Computed values

[PET-MAD-S 1.6 (machine-learned potential)] Ge2SiC (P-4m2, tetragonal), under uniaxial strain of -2% in the [001] direction: energy difference ΔE with respect to the unstrained lattice = 3.193 meV atom⁻¹, uniaxial stress σ (positive in tension) = -3.055 GPa
[MACE-MPA-0 (machine-learned potential)] ordered In0.5Al0.5P (P3m1, trigonal), -1.6% biaxial strain parallel to (0001): energy difference ΔE with respect to the unstrained lattice = 6.658 meV atom⁻¹, ⟨σ∥⟩ (tension positive) = -2.879 GPa
[PET-OMAD-S (machine-learned potential)] A15 Nb3Sn (Pm-3n, cubic), +1.5% biaxial strain parallel to (001): energy difference ΔE with respect to the unstrained lattice = 6.299 meV atom⁻¹, ⟨σ∥⟩ (tension positive) = 3.622 GPa
[PBE] wurtzite AlN (P63mc), +1.2% uniaxial strain along [1-100]: energy difference ΔE with respect to the unstrained lattice = 1.383 meV atom⁻¹, uniaxial stress σ (positive in tension) = 3.762 GPa
[PBEsol] Ba2NH (R-3m, rhombohedral), (0001) in-plane biaxial strain of +1%, no out-of-plane cell relaxation: energy difference ΔE with respect to the unstrained lattice = 1.197 meV atom⁻¹, ⟨σ∥⟩ (tension positive) = 0.967 GPa
[PET-MAD-S 1.6 (machine-learned potential)] CuAu-ordered Ga0.5Al0.5As (P-4m2, tetragonal), +1.2% biaxial strain parallel to (110): energy difference ΔE with respect to the unstrained lattice = 2.059 meV atom⁻¹, ⟨σ∥⟩ (tension positive) = 1.208 GPa
[MEAM (force field)] alpha-Ca, [001], [110] shear strain component = +1.5%: energy difference ΔE with respect to the unstrained lattice = 0.308 meV atom⁻¹, stress in shear = 0.152 GPa
[PBE] ZnO (F-43m), +1.2% biaxial strain in the (001) plane: energy difference ΔE with respect to the unstrained lattice = 1.069 meV atom⁻¹, ⟨σ∥⟩ (tension positive) = 1.164 GPa
[PET-OMAD-S (machine-learned potential)] α-quartz SiO2 (P3121, trigonal), +2.4% biaxial strain parallel to (0001): energy difference ΔE with respect to the unstrained lattice = 3.702 meV atom⁻¹, ⟨σ∥⟩ (tension positive) = 1.821 GPa
[LDA] B2NP (Cm, monoclinic), under uniaxial strain of -0.75% in the [010] direction: energy difference ΔE with respect to the unstrained lattice = 0.781 meV atom⁻¹, uniaxial stress σ (positive in tension) = -3.608 GPa
[r2SCAN] CuAu-ordered GaP0.5As0.5 (P-4m2, tetragonal), +2.25% biaxial strain parallel to (001): energy difference ΔE with respect to the unstrained lattice = 8.905 meV atom⁻¹, ⟨σ∥⟩ (tension positive) = 2.856 GPa
[PET-OMat-S (machine-learned potential)] fcc NbH2, under uniaxial strain of -2.4% in the [001] direction: energy difference ΔE with respect to the unstrained lattice = 2.595 meV atom⁻¹, uniaxial stress σ (positive in tension) = -4.180 GPa
[PBEsol] rhombohedral KNbO3 (R3m, rhombohedral), under uniaxial strain of +1% in the [0001] direction: energy difference ΔE with respect to the unstrained lattice = 0.711 meV atom⁻¹, uniaxial stress σ (positive in tension) = 2.027 GPa
[GFN1-xTB (tight binding)] 2H-SiC (P63mc), +1.6% biaxial strain in the (0001) plane, other dimensions held: energy difference ΔE with respect to the unstrained lattice = 9.037 meV atom⁻¹, ⟨σ∥⟩ (tension positive) = 7.741 GPa
[SevenNet-l3i5 (machine-learned potential)] Li (Fm-3m), +3.6% biaxial strain in the (110) plane: energy difference ΔE with respect to the unstrained lattice = 3.547 meV atom⁻¹, ⟨σ∥⟩ (tension positive) = 0.798 GPa
[PET-MAD-S 1.6 (machine-learned potential)] AlB2-type TaB2 (P6/mmm), -1.2% uniaxial strain along [11-20]: energy difference ΔE with respect to the unstrained lattice = 1.879 meV atom⁻¹, uniaxial stress σ (positive in tension) = -5.422 GPa